| Crystal | Method | Remark | Refractive index at 1550 nm |
|---|---|---|---|
| a-InGeSe (atomic ratio In:Ge:Se = 12:40:48) | r²SCAN with HSE06's shift | a learned potential made the glass | 3.949 |
| a-AgAsSe (atomic ratio Ag:As:Se = 10:35:55) | r²SCAN with HSE06's shift | a learned potential made the glass | 3.310 |
| a-SbTeSe (atomic ratio Sb:Te:Se = 11:49:40) | r²SCAN with HSE06's shift | a learned potential made the glass | 4.225 |
| a-GeSbSe (atomic ratio Ge:Sb:Se = 29:34:37) | r²SCAN with HSE06's shift | a learned potential made the glass | 4.461 |
| a-SnGeTe (atomic ratio Sn:Ge:Te = 6:20:74) | r²SCAN with HSE06's shift | a learned potential made the glass | 4.582 |
| a-GeTeSe (atomic ratio Ge:Te:Se = 39:23:38) | r²SCAN with HSE06's shift | a learned potential made the glass | 3.306 |
| a-GeSiTeSe (atomic ratio Ge:Si:Te:Se = 5:28:21:46) | r²SCAN with HSE06's shift | a learned potential made the glass | 2.413 |
| amorphous Ga18As6Te76 | r²SCAN with HSE06's shift | a learned potential made the glass | 4.231 |